Simulation summary

- single Sb adatom on one-layer WSe<sub>2</sub>: r2SCAN+rVV10 distance to the nearest Se atom (at the easiest hop's saddle) 3.62 Å, height above the clean surface's outermost atom (at the easiest hop's saddle) 3.22 Å, Bader charge (at the easiest hop's saddle) 0.04 e, magnitude of its Hirshfeld spin moment (at the easiest hop's saddle) 2.72 μB
- a single Ag adatom on monolayer 1T-HfSe2: r2SCAN+rVV10 (remark: may depend on the cell and k-mesh) distance to the nearest Se atom (at its lowest site) 2.64 Å, height above the clean surface's outermost atom (at its lowest site) 1.41 Å, Bader charge (at its lowest site) 0.43 e, magnitude of its Hirshfeld spin moment (at its lowest site) 0.00 μB